compound  space group  method  elastic stiffness constant C44 [GPa]  isotropic Poisson ratio (VRH)  longitudinal wave velocity of the polycrystalline aggregate [km/s]  transverse elastic wave velocity in the polycrystal [km/s]  elastic Debye temperature θ_D [K]
Al4As2NSb  I-4, no. 82  PET-MAD-S 1.6 (machine-learned potential)  59.80  0.269  5.909  3.321  404.0